Calculated properties

Calculations on the gas-phase dissociative ionization e⁻ + AlHMe2 → AlHMe⁺ + CH3 + 2 e⁻ with ωB97M-V//ωB97X-D3(BJ) (remark: not checked against measurements) yield a thermodynamic threshold energy at 0 K of 10.07 eV.
With rev-vdW-DF2//r2SCAN+rVV10, we obtain for AlMe3 adsorbed on α-cristobalite SiO2(101) with 4.9 Cl per nm² (coverage 0.61 per nm², reacted: split into AlC2H6Cl (with Cl from the surface, unbound) and CH3 (on Si), 1 Al-C bond opened) (remark: not checked against measurements; counts from the monomer, though the vapour can be largely dimers; other products may be lower) a reactive adsorption energy E_ads vs. gas-phase adsorbate (more negative = stronger binding) of -1.39 eV.
Calculations on a full inhibitor layer of hexafluoroacetylacetone (enol) (bound by Hhfac → C5HO2F6* + ½ H2) on bare TiN(100) slab (2.8 molecules per nm² in a 1.78 nm² surface cell) with r2SCAN+rVV10 (remark: the full layer is bonded otherwise than a lone molecule) yield a vacuum level relative to the Fermi level, E_vac − EF of 4.63 eV.
With ωB97M-V//ωB97X-D3(BJ), we obtain for the product complex of the gas-phase ligand exchange Ti(N(CH3)2)4 + Al(CH3)3 → Ti(N(CH3)2)3(CH3) + Al(N(CH3)2)(CH3)2 (singlet state) (remark: not checked against measurements) a H(298 K) − ΣH(free reactants, 298 K) of -117.4 kJ/mol.
With r2SCAN meta-GGA, we obtain for an O atom (bonded to 1 In, 1 Ga and 2 Zn; 2.68 Å from the defect) at interstitial H (charge -1; as H on metal; nearest metals Zn at 1.7 Å, In at 1.9 Å, Zn at 2.4 Å, In at 3.1 Å and Ga at 3.5 Å) in amorphous InGaZnO4 (remark: not checked against measurements; a learned potential made the glass; usually not the lowest form at this charge; without the cell's charged background, about 0.2 eV higher per unit of positive charge; with the core hole its sign may differ) an initial-state ΔBE(O 1s) vs. the O mean in the defect-free film of -0.29 eV and an initial-state contribution to the O 1s binding energy shift, referenced to the same atom with no defect present of -0.30 eV.
Calculations on gaseous WH (name: tungsten monohydride) with ωB97X-D3(BJ) yield a ZPVE of 0.119 eV and a harmonic vibrational frequency of 1917 1/cm.
With r2SCAN+rVV10, we obtain for polar orthorhombic HfO2 (space group Pca2₁) (stress-free, uniform polarization reversal with oxygen crossing the cation planes, through Pbcm) (remark: not checked against measurements) a ferroelectric switching barrier of 167.7 meV per formula unit and a switched charge density along c divided by two (Ps) of 68.2 μC/cm2.
With r2SCAN+rVV10 on rescaled rev-vdW-DF2 geometries, we obtain for near-surface N out-diffusion in Ru(0001) (least strongly bound atom of the N adlayer (5.2 nm⁻², 3 per cell), from its lowest-energy site within 2.15 Å below the surface to its lowest-energy adsorption site, other adatoms remaining on the surface) (remark: not checked against measurements) an energy barrier for the entire pathway, neglecting zero-point vibrational energy of 0.97 eV.
With RPBE, we obtain for the Σ7 (321)[-111] symmetric tilt grain boundary in fcc Au (0 K tensile test along the boundary normal without Poisson contraction, 44-site bicrystal, smallest width 5.1 Å, boundary separation 12 Å, cutoff energy 450 eV, strain referenced to the pristine bicrystal length, tensile positive) (remark: not fully relaxed) a tensile stress at 14.25% strain of 5.0 GPa and a tensile stress at 15% strain of 5.0 GPa.
Calculations on an N atom (bonded to 4 Ga at 1.91 to 2.08 Å; 2.3 Å from the defect's centre; 3.3 Å into the GaN from the interface at the N face (000-1) of GaN) at interstitial H (charge -1; 2.0 Å into the GaN from the interface at the N face (000-1) of GaN) in a stack of GaN with SiO2 films on its polar faces with HSE06 ΔSCF (remark: atoms' shifts narrowly missed their lab check; one small model of the interface) yield a N 1s CLS vs. the same atom with the defect absent of -0.81 eV.
With RPBE on r2SCAN+rVV10 geometries, we obtain for Sn/1H-WS2 free-standing monolayer with one S2 double vacancy, both S atoms of a column removed (one Sn atom) (remark: the same calculation in r2SCAN+rVV10 missed its lab check) a binding energy at the most stable site, relative to the free atom (positive = bound) of 1.94 eV, a transition-state energy for penetration relative to the free atom of 3.00 eV, an energy of the lowest-energy site referenced to the adatom on the pristine sheet of -1.47 eV and an energy difference between the penetration transition state and an adatom on the pristine sheet, positive if the transition state is higher of 3.47 eV.
With r2SCAN on r2SCAN+rVV10 geometries, we obtain for the 180° domain wall on (100) in tetragonal Pb0.667Sr0.333TiO3 (one random arrangement of 180 sites) (remark: not checked against measurements) an areal energy density of the domain wall of 67 mJ/m².